Compound; Symmetry; System; Theory; Remark; Result
4H-carborundum; -; Pd at an interstitial site; DD-RSH-CAM; "a lower state may be missing; this method missed its lab check on levels"; PL band width W(300 K) for electron capture by the +1 state 0.45 eV
cobalt metal; Fm3̄m, #225; freestanding [100]-oriented nanowire, 0.73 nm in diameter,, 14 atoms per unit cell; DFT (PBEsol); this method missed its lab check on elements' work functions; work function 4.27 eV
In-Ga-Zn oxide (amorphous, 4:1:1 metal atomic ratio); -; O atom (bonded to 3 In and 1 Zn at 1.96 to 2.22 Å), quenched structure 2, no defects; HSE06 on r2SCAN geometries; "such values missed their lab check; a learned potential made the glass"; ¹⁷O quadrupole coupling C_Q (eQV_zz/h) 1.86 MHz
amorphous InGaZnO₄ with a low mass density of 5.53 g cm⁻³; -; "O atom (bonded to 2 In and 1 Zn; 3.30 Å from the defect) at an O vacancy holding one H (charge -1; as H on metal; the missing O was bonded to 3 In and 1 Ga; nearest metals Ga at 2.0 Å, In at 2.2 Å, In at 2.3 Å, In at 2.7 Å and In at 3.0 Å)"; HSE06 on r2SCAN geometries; "such values missed their lab check; a learned potential made the glass; metals trap two of the electrons, and in HSE06 such forms are almost never as stable as charge +1"; ¹⁷O quadrupole coupling C_Q (eQV_zz/h) 4.67 MHz
Ge(100)-2×1 surface saturated with H–Ge–Ge–OH dimers, all oriented the same way within a row; -; "surface O atom (bonded to H and Ge, and to Mo of the adsorbate; level with the adsorbate-free surface's top heavy atom) beside the adsorbed product of the step O-H* + MoO2Cl2 → O-MoO2Cl* + HCl, coverage 0.78 × 10¹⁴ cm⁻²"; PBEsol ΔSCF on r2SCAN+rVV10 geometries; "its lab check passed, but had no case like this; the product may have lower forms"; binding energy Eb of the oxygen 1s level with respect to the vacuum level of the surface without adsorbates (calibrated to one measured line) 536.35 eV
clean Ru(0001); -; C atom (bonded to 3 H and C) of intact adsorbed EtI, coverage 0.99 × 10¹⁴ cm⁻²; PBEsol ΔSCF on r2SCAN+rVV10 geometries; "its lab check passed, but had no case like this; at best metastable, as a reacted form is lower"; C 1s core-level binding energy (CLBE, Fermi-level reference, aligned to one measured peak) 284.72 eV
C-type yttrium sesquioxide; -; Al at the Y position, most favourable atomic arrangement for each defect charge; DD-r2SCAN; "the supercell may bias an open shell's anisotropy; not checked against measurements"; "lower bound over defect orientations of the formation energy change per unit tensile biaxial strain in the (001) plane, charge +1, Fermi level at VBM 90 meV/%; maximum dE_f/dε over defect orientations for biaxial tensile strain in the (001) plane, q = +1, EF at the VBM 136 meV/%; strain derivative of the defect formation energy for uniaxial stress along [110] (tensile strain positive), charge state +1, EF at the VBM, minimum over defect orientations 21 meV/%; max ∂E_form/∂ε for [110] uniaxial stress, tension positive, maximum taken over orientations, charge state q = +1, εF = VBM 67 meV/%"
gas-phase dissociative ionization e⁻ + Mo(NtBu)(OH) → Mo(NtBu) + OH⁺ + 2 e⁻; -; -; PBE0-D3(BJ)//ωB97X-D3(BJ); "not checked against measurements; a ground state's spin is unsure"; thermochemical threshold at 0 K 18.16 eV
Nb + Cd system (two neutral atoms in free space); -; lowest state identified, atoms colliding head-on, vs. initial relative kinetic energy; scalar-relativistic CCSD(T); "not checked against measurements; less sure, as one determinant describes the pair poorly"; closest-approach distance at 1 eV 2.264 angstrom
gaseous In(OEt); -; name: ethoxoindium; binary-encounter-Bethe (BEB) theory on Hartree-Fock orbitals with an ωB97M-V threshold; not checked against measurements; "total electron-impact ionization cross section at 70 eV 11.1 Å²; total electron-impact ionization cross section at 100 eV 11.0 Å²; total electron-impact ionization cross section at 200 eV 9.05 Å²; total electron-impact ionization cross section at 500 eV 5.53 Å²; total electron-impact ionization cross section at 1000 eV 3.42 Å²"
Si_3≡Si• defect near the interface of the HfO₂/SiO₂/Si(001) stack; -; 0.4 Å into the Si from interface 1, the upper (001) face of Si against SiO2, total charge 0, reaction: Si-H → bare Si + H in a nearby bond; DFT (r2SCAN); "one path at one site in one model; the products have a lower arrangement; only H's modes are counted; the same calculation in HSE06 missed its lab check"; "zero-point energy correction to the forward activation energy, with hydrogen -0.057 eV; zero-point vibrational energy (ZPVE) correction to the forward barrier height, deuterium case -0.040 eV; ZPE correction to the reverse activation energy (H) -0.069 eV; ZPE(transition state) − ZPE(final state) for deuterium -0.048 eV; ZPE correction to ΔE_rxn with ordinary hydrogen (protium) 0.012 eV; ΔZPE of reaction for D 0.008 eV"
gas-phase reaction Ru(C2H5)Cp(CO)2 + Si(OH)(NH2)3 → Ru(OSi(NH2)3)Cp(CO)2 + C2H6; -; "second reactant: a molecular model of a silanol on nitride; surface modeled: silicon nitride"; ωB97X-D3(BJ); -; "Ru-O distance (new bond, first product) 2.04 angstrom; first-product Mayer bond order for the newly created Ru–O bond 0.67; Hirshfeld charge of Ru in the first product 0.41 e; H-C distance (new bond, second product) 1.10 angstrom; Mayer bond order of the second product's new hydrogen–carbon bond 0.98"
amorphous SiO2 with 4.1 OH per nm²; -; "reaction O-H* + MoCp2H2 → O-MoH(C5H5)2* + H2 (MoCp2H2 = bis(cyclopentadienyl)dihydridomolybdenum) at a full inhibitor layer of (dimethylamino)trimethylsilane (bound by SiMe3(NMe2) + H* → SiC3H9* + C2H7N; 2.8 per nm²), 1.45 nm² cell, gas at 10 Pa"; transition-state theory on r2SCAN+rVV10; "not checked against measurements; from a constrained structure, not a true saddle; one patch of a glass that a learned potential made; the slab has a lower form; with estimated vibrations"; "log10 of the pre-exponential factor for the reaction from the adsorbed state in s⁻¹ at 250 °C 12.7; log10 of the surface reaction rate constant relative to the adsorbed state, k in s⁻¹, T = 250 °C -21.7"
gas-phase reaction Al(CH3CH(CH2)CH3)2I → AlH(CH3CH(CH2)CH3)I + CH3C(CH2)CH3; -; -; transition-state theory on PBE0-D3(BJ) with Lindemann falloff; "the same calculation in ωB97M-V missed its lab check on main-group rates; the saddle lies below the separated products"; log10(k_uni/s⁻¹) at 300 °C, 100 Pa N₂ buffer gas 3.4
IrAl; Pm-3m; free-standing 1.53 nm diameter [110] nanowire, 58 atoms per repeat, as Al29Ir29, 300 K, current along the wire, by projection on atomic spheres; DFT (r2SCAN); "magnetic here, unlike the bulk, perhaps spuriously; functionals differ widely on its moments; its moments gain little, and may vanish with more k-points; the k-mesh may miscount a channel"; fraction of the ballistic conductance carried by undercoordinated atoms 76.0 %
In-Ga-Zn oxide (amorphous, 1:2:1 metal atomic ratio); -; "Ga atom (neighbours O at 1.81, 1.85 and 1.97 Å; nearest metal Ga at 2.87 Å; 1.75 Å from the defect) with the most spin in its sphere at an O vacancy (charge +1; the missing O was bonded to 1 In and 2 Ga; nearest metals Ga at 1.7 Å, In at 2.0 Å, Ga at 2.4 Å, Zn at 2.7 Å and Ga at 3.6 Å)"; LAK on r2SCAN geometries; "a learned potential made the glass; this form is never the stable one in HSE06"; "l = 0 component of the spin population in the atom's PAW augmentation sphere 0.082 electrons; l = 1 projected spin population in the atom's PAW augmentation sphere 0.092 electrons; atomic d spin population ρd within the PAW radius 0.007 electrons"